According to PBEsol+DMFT, a neutral Ir vacancy in CrIr2Rh in I4/mmm (32-atom cell) has a maximum dynamically screened moment of a d shell in the paramagnetic state of 1.521 Bohr magnetons and a maximum short-time (τ = 0) d-shell moment of 2.543 Bohr magnetons.
At the PBEsol+DMFT level, the point defect Fe$_\text{Cr}$ in CrCu$_{7}$ in Fm$\bar{3}$m, No. 225 (sublattice concentration 1/4) shows a maximum dynamically screened moment of a d shell in the paramagnetic state of 4.040 Bohr magnetons and a maximum short-time (τ = 0) d-shell moment of 4.163 Bohr magnetons.
According to PBEsol+DMFT, Cs$_{2}$PdBi$_{2}$ in Cmcm, No. 63 has a maximum dynamically screened moment of a d shell in the paramagnetic state of 0.005 Bohr magnetons and a maximum short-time (τ = 0) d-shell moment of 0.609 Bohr magnetons.
At the PBEsol+DMFT level, the (010) surface of Ca2Mn2P2N in C2/m (3.7 Å film) shows a maximum dynamically screened moment of a d shell in the paramagnetic state of 1.266 Bohr magnetons, a maximum short-time (τ = 0) d-shell moment of 2.283 Bohr magnetons and a quasiparticle mass enhancement factor m*/m$_{b}$ of 2.557.
At the PBEsol+DMFT level, SrRuSi$_{3}$ in I4mm, No. 107 shows a maximum dynamically screened moment of a d shell in the paramagnetic state of 0.068 Bohr magnetons, a maximum short-time (τ = 0) d-shell moment of 1.388 Bohr magnetons and a quasiparticle mass enhancement factor m*/m$_{b}$ of 1.057.
At the PBEsol+DMFT level, Ti substituting for W (14-fold site) in W in Pm-3n (12.5% Ti) shows a maximum dynamically screened moment of a d shell in the paramagnetic state of 0.096 Bohr magnetons and a maximum short-time (τ = 0) d-shell moment of 1.576 Bohr magnetons.
At the PBEsol+DMFT level, the point defect v$_\text{Mn}^{0}$ in K$_{2}$MnI$_{5}$ in I4mm, No. 107 (supercell of 32 atoms) shows a maximum dynamically screened moment of a d shell in the paramagnetic state of 4.683 Bohr magnetons and a maximum short-time (τ = 0) d-shell moment of 4.720 Bohr magnetons.
According to PBEsol+DMFT, a neutral Ta vacancy (next to 4 Fe, 4 Nb and 6 Ta) in Ta3Nb2Fe in Cmmm (24-atom cell) has a maximum dynamically screened moment of a d shell in the paramagnetic state of 0.642 Bohr magnetons and a maximum short-time (τ = 0) d-shell moment of 1.953 Bohr magnetons.